With DD-RSH-CAM, we obtain for interstitial N in Ga3AlP4 [P-43m] (an ordered alloy) a nearest-neighbour N–P distance, charge state +2 of 1.64 Å, a nearest-neighbour N–P distance, charge state +1 of 1.59 Å, a nearest-neighbour N–P distance, charge state 0 of 1.63 Å and a nearest-neighbour N–P distance, charge state -1 of 1.68 Å.